SiTe2 [P63/mmc] by rVV10 => energy relative to the 1T phase 161.8 meV atom⁻¹
platinum ditelluride [Pnma, no. 62] by DFT (LDA) (remark: doubtful: it includes the strain energy of another functional's geometry) => energy relative to the 1T phase 58.39 meV atom⁻¹
titanium ditelluride [Pa$\bar{3}$, no. 205] by LDA (VWN) (remark: doubtful: it includes the strain energy of another functional's geometry) => energy relative to the 1T phase 336.6 meV atom⁻¹
2H-VTe2 [P63/mmc] by DFT (r2SCAN) (remark: doubtful: it includes the strain energy of another functional's geometry) => energy relative to the 1T phase 24.50 meV atom⁻¹